Calculated properties

transition-state theory on rev-vdW-DF2//r2SCAN+rVV10 gives isopropoxodimethylaluminium adsorbed on a full inhibitor layer of aniline (bound by aniline → C6H6N* + ½ H2; 1.9 per nm²) on bare Ru(0001) surface (1.57 nm² periodic slab model) (remark: not checked against measurements; with estimated vibrations) an Arrhenius desorption activation energy of the intact molecule at 250 °C of 1.65 eV, a log10 of the molecular desorption rate constant in s⁻¹ at 150 °C of 0.0, a log10 of the molecular desorption rate constant in s⁻¹ at 250 °C of 3.8 and a log10 of the molecular desorption rate constant in s⁻¹ at 350 °C of 6.3.

transition-state theory on rev-vdW-DF2//r2SCAN+rVV10 predicts that HfCl4 adsorbed on a full inhibitor layer of HCOOH (bound by HCOOH + OH* → CHO2* + H2O; 4.1 per nm²), less one molecule per cell, on amorphous SiO2 with 4.1 OH per nm² (1.45 nm² cell) (remark: not checked against measurements; one patch of a glass that a learned potential made; the slab has a lower form; with estimated vibrations) has an Arrhenius desorption activation energy of the intact molecule at 250 °C of 0.89 eV, a log10 of the molecular desorption rate constant in s⁻¹ at 150 °C of 7.1, a log10 of the molecular desorption rate constant in s⁻¹ at 250 °C of 9.2 and a log10 of the molecular desorption rate constant in s⁻¹ at 350 °C of 10.5.

transition-state theory on ωB97M-V//r2SCAN+rVV10 gives tetrakis(dimethylamido)hafnium adsorbed on a full inhibitor layer of 1,3-dimethylimidazol-2-ylidene (bound by IMe + H* → C5H9N2*; 0.8 per nm²) on amorphous HfO$_{2}$ surface bearing 6.7 OH groups per nm² (1.19 nm² periodic slab model) (remark: not checked against measurements; crowded by its periodic images; one patch of a glass that a learned potential made; with estimated vibrations) an Arrhenius desorption activation energy of the intact molecule at 250 °C of 2.20 eV, a log10 of the molecular desorption rate constant in s⁻¹ at 150 °C of -1.5, a log10 of the molecular desorption rate constant in s⁻¹ at 250 °C of 3.5 and a log10 of the molecular desorption rate constant in s⁻¹ at 350 °C of 6.9.

transition-state theory on HSE06-D3(BJ)//r2SCAN+rVV10 predicts that (2,4-dimethylpentadienyl)(ethylcyclopentadienyl)ruthenium adsorbed on non-crystalline Si$_{3}$N$_{4}$ with 4.3 surface NH$_{2}$ and 4.3 surface NH per square nanometer (1.16 nm² periodic slab model) (remark: not checked against measurements; one patch of a glass that a learned potential made; the slab has a lower form) has an Arrhenius desorption activation energy of the intact molecule at 250 °C of 0.98 eV, a log10 of the molecular desorption rate constant in s⁻¹ at 150 °C of 6.4, a log10 of the molecular desorption rate constant in s⁻¹ at 250 °C of 8.7, a log10 of the molecular desorption rate constant in s⁻¹ at 350 °C of 10.2 and a log10 of the molecular desorption rate constant in s⁻¹ at 450 °C of 11.2.

transition-state theory on optB88-vdW//r2SCAN+rVV10 predicts that Mo(C6H6)2 adsorbed on a full inhibitor layer of aniline (bound by aniline + OH* → C6H6N* + H2O; 4.5 per nm²), less one molecule per cell, on amorphous Al$_{2}$O$_{3}$ surface bearing 7.2 OH groups per nm² (1.11 nm² periodic slab model) (remark: not checked against measurements; a structure isn't fully relaxed; one patch of a glass that a learned potential made; the slab has a lower form; with estimated vibrations) has an Arrhenius desorption activation energy of the intact molecule at 250 °C of 0.72 eV, a log10 of the molecular desorption rate constant in s⁻¹ at 150 °C of 7.9, a log10 of the molecular desorption rate constant in s⁻¹ at 250 °C of 9.5 and a log10 of the molecular desorption rate constant in s⁻¹ at 350 °C of 10.6.

transition-state theory on rev-vdW-DF2//r2SCAN+rVV10 predicts that MoOCl4 adsorbed on a full inhibitor layer of pyridine (bound by pyridine → C5H4N* + ½ H2; 4.5 per nm²) on bare TiN(100) (1.78 nm² cell) (remark: not checked against measurements; each molecule is taken to wait as the bound ion; the adsorbed precursor is ionized, so this holds only at about one per cell; with estimated vibrations) has an Arrhenius desorption activation energy of the intact molecule at 400 °C of 2.12 eV, a log10 of the molecular desorption rate constant in s⁻¹ at 250 °C of -3.9, a log10 of the molecular desorption rate constant in s⁻¹ at 400 °C of 0.7 and a log10 of the molecular desorption rate constant in s⁻¹ at 550 °C of 3.6.

transition-state theory on r2SCAN+rVV10 predicts that bis(tert-butylimido)bis(dimethylamido)molybdenum adsorbed on a full inhibitor layer of pyridine (bound by pyridine → C5H4N* + ½ H2; 4.7 per nm²), less one molecule per cell, on bare W(110) surface (1.48 nm² periodic slab model) (remark: not checked against measurements; with estimated vibrations) has an Arrhenius desorption activation energy of the intact molecule at 250 °C of 1.11 eV, a log10 A (s⁻¹), molecular desorption, 250 °C of 19.7, a log10 of the molecular desorption rate constant in s⁻¹ at 150 °C of 6.4, a log10 of the molecular desorption rate constant in s⁻¹ at 250 °C of 9.0 and a log10 of the molecular desorption rate constant in s⁻¹ at 350 °C of 10.7.

transition-state theory on r2SCAN+rVV10 predicts that MoCl5 adsorbed on a full inhibitor layer of acetylacetone (enol) (bound by Hacac → C5H7O2* + ½ H2; 3.3 per nm²) on bare Mo(110) (1.54 nm² cell) (remark: not checked against measurements; each molecule is taken to wait as the bound ion; the adsorbed precursor is ionized, so this holds only at about one per cell; with estimated vibrations) has an Arrhenius desorption activation energy of the intact molecule at 400 °C of 1.78 eV, a log10 A (s⁻¹), molecular desorption, 400 °C of 16.8, a log10 of the molecular desorption rate constant in s⁻¹ at 250 °C of -0.3, a log10 of the molecular desorption rate constant in s⁻¹ at 400 °C of 3.5 and a log10 of the molecular desorption rate constant in s⁻¹ at 550 °C of 5.9.